SiO2 model cluster Si(OH)2F-OSi(OH)3 at the second intermediate of its silicon–oxygen bond cleavage by H3PO4 in aqueous medium, 6 further explicit waters, etchant at 1 mol/L, associative path; at this point: adduct by B3LYP-D4/C-PCM → Si–O distance to the leaving group 2.009 angstrom
wurtzite AlN(0001) capacitor with Ru(0001) electrodes under short-circuit boundary conditions, 8 cation planes thick, hcp Ru strained to fit the film, abrupt single-domain model, with 1 N added for each outermost cation at its top interface, polarized away from the top interface, planes counted from the interface that the polarization points away from by r²SCAN+rVV10 (remark: not checked against measurements) → average cation charge from Bader analysis in cation layer 7 2.40 e, average cation charge from Bader analysis in cation layer 8 2.28 e
interstitial-type O defect near the boundary of non-crystalline HfO2 on non-crystalline InGa3Zn2O8, 0.1 Å into the amorphous HfO2 from interface 2, bonded to 1 Hf + 2 O at charge +2, bonded to 2 Hf + 1 In at charge -2 by TASK (remark: one site in one model; the same calculation in HSE06 missed its lab check) → effective Hubbard correlation energy U of the defect at charge +1 0.37 eV, effective Hubbard correlation energy U of the defect at charge 0 1.55 eV
bare (001)-oriented monoclinic HfO2 surface, ordered monolayer of the phosphonic acid C6H2F5O3P (R-PO(OH)2 → RPO3H* + H*, R = pentafluorophenyl, H* on a surface anion) by r²SCAN+rVV10 on rev-vdW-DF2 geometries (remark: this kind of calculation missed its lab check; at one density or more, protons moved, so the layer isn't quite the equation's product; at one density or more, includes a rearrangement of the surface; at one density or more, the reference surface relaxed to a lower form) → molecular areal density of lowest energy per molecule (candidates 1.9, 2.53 and 3.79) 1.90 molecules/nm²
gaseous Al(SiMe3)Cl2, name: dichloro(trimethylsilyl)aluminium by binary-encounter-Bethe (BEB) theory on G0W0 levels//ωB97X-D3(BJ) (remark: not checked against measurements) → total electron impact ionisation cross-section at 10 eV 0.0611 Å², total electron impact ionisation cross-section at 12 eV 0.638 Å², total electron impact ionisation cross-section at 15 eV 3.33 Å², total electron impact ionisation cross-section at 20 eV 9.17 Å², total electron impact ionisation cross-section at 30 eV 16.7 Å², total electron impact ionisation cross-section at 50 eV 22.2 Å²
Mo2C (space group Pbcn), F trapped at a vacancy of C, F next to 4 Mo and 2 C by r2SCAN meta-GGA → smallest ħω of the three localized F modes in a rigid host lattice 49 meV, ħω_2 of F in the frozen host (ω1 ≤ ω2 ≤ ω3) 56 meV, energy of the highest of the three local vibrational modes of F in a frozen host lattice 70 meV
beta-Ga2O3 (space group C2/m), complex formed by a lithium substitutional on gallium and an aluminum substitutional on gallium, charge +1, spin 3/2, on the Ga site with 4 O at a mean 1.84 Å and the Ga site with 6 O at a mean 2.00 Å, about C1 symmetry, nucleus: O with 3 Ga at 1.85 to 2.00 Å, 4.98 Å from the atom with the most spin by HSE06 hybrid DFT (remark: the ground state is unsure) → p-orbital spin population in the atom's PAW sphere 0.125 electrons
the reactant complex of the gas-phase oxidative addition Ir(hfac)(CO) + HI → IrH(hfac)I(CO), singlet; hfac: hexafluoroacetylacetonate by r²SCAN-D4//ωB97X-D3(BJ) (remark: not checked against measurements) → enthalpy change from the free reactants at 298 K -134.5 kJ mol⁻¹
gaseous W(C2H4)(CO)5, name: pentacarbonyl(ethylene)tungsten by binary-encounter-Bethe (BEB) theory on G0W0 levels//ωB97X-D3(BJ) (remark: not checked against measurements) → maximum total electron ionization cross section σ_max 26.9 Å², electron impact energy at maximum σ_ion 82 eV
gaseous NbCl5(OMe2)⁻, doublet, anion of: pentachloro(dimethyl ether)niobium by ωB97X-D3(BJ) → shortest centre–ligand Nb–Cl bond distance 2.334 angstrom, largest Nb–Cl separation between centre and ligand 2.419 angstrom, Nb–O distance 2.303 angstrom, Cl-Nb-Cl bond angle (min.) 88 degrees, largest Cl–Nb–Cl bond angle 175 degrees, minimum bond angle θ(Cl–Nb–O) 81 degrees
amorphous In-Zn mixed oxide with a molar In-to-Zn ratio of 1:2, In atom (with a share of the trapped electrons; neighbours O at 2.11, 2.21 and 2.22 Å; nearest metal Zn at 2.61 Å; 2.76 Å from the defect) at interstitial H (charge -1; as a hydroxyl; nearest metals In at 2.5 Å, In at 2.6 Å, In at 2.8 Å, In at 2.9 Å and In at 3.3 Å) by r²SCAN ΔSCF (remark: not checked against measurements; a learned potential made the glass; metals trap two of the electrons, and in HSE06 such forms are almost never as stable as charge +1; includes a lasting rearrangement of the glass; without the cell's charged background, about 0.2 eV higher per unit of positive charge) → In 3d BE shift vs. mean In BE of the defect-free film -0.04 eV
single Au adatom at a type-A step edge (square microfacet) of Ru(0001) by transition-state theory on PBEsol (remark: the same calculation in r2SCAN+rVV10 missed its lab check on barriers) → hop frequency per pathway along the bottom of the step at 25 °C 50000 s⁻¹, hop frequency per pathway along the bottom of the step at 100 °C 1.8e+06 s⁻¹, hop frequency per pathway along the bottom of the step at 250 °C 1.1e+08 s⁻¹, hop frequency per pathway along the bottom of the step at 400 °C 1e+09 s⁻¹
β-Si3N4(0001) substrate with reactive-site densities of 6.0 NH2/nm² and 6.0 NH/nm², reaction N-H* + Ni(acac)2 → N-Ni(acac)* + Hacac (first ligand exchange), 1.50 nm² cell by RPBE//r²SCAN+rVV10 (remark: r2SCAN+rVV10 missed its lab check on barriers; a spin crossing wasn't calculated; the path ends above the lowest product, and the step's own rise may be far lower) → max(Ej − Ei) over all states i and later states j of the reaction path, including the desorbed state 2.41 eV
a parallel bilayer of WSi2N4 midway between AbBcBbA BcCaCcB and AbBcBbA CaAbAaC stacking, under a vertical pressure of 8 GPa, sites lettered from the bottom, anions in capitals by HSE06-D3(BJ) on r²SCAN+rVV10 geometries (remark: not checked against measurements; sensitive to the layer spacing, which this method didn't relax) → energy (enthalpy) relative to AbBcBbA BcCaCcB stacking 47.09 meV per unit cell
the reactant complex of the gas-phase insertion Pt(CH3)2(CO)2 + SiCl2 → Pt(SiCl2CH3)(CH3)(CO)2, singlet by PBE0-D3(BJ)//ωB97X-D3(BJ) (remark: not checked against measurements) → enthalpy change from the free reactants at 298 K -57.0 kJ mol⁻¹
aqueous Si-N acid hydrolysis of Si(NH2)3-NH2 (SiN cluster model) with H3O⁺, 6 further explicit waters, etchant at 1 mol/L, associative path by ωB97M-V/SMD//B3LYP-D4 (remark: this method missed its lab check) → Gibbs free energy of the reactant complex relative to the separated reactants at 25 °C -25.2 kJ mol⁻¹, Gibbs free energy of the first transition state (Si-O bond formation) relative to the separated reactants at 25 °C -9.8 kJ mol⁻¹, ΔG for forming the first intermediate, an adduct, from the separate reactants at 25 °C -30.1 kJ mol⁻¹, relative Gibbs energy of the adduct INT2 (25 °C, separated reactants as zero) -13.6 kJ mol⁻¹, Gibbs energy ΔG at 25 °C of the third intermediate (an adduct) referenced to infinitely separated reactants -90.9 kJ mol⁻¹, Gibbs free energy of the fourth transition state (Si-N bond cleavage) relative to the separated reactants at 25 °C -54.2 kJ mol⁻¹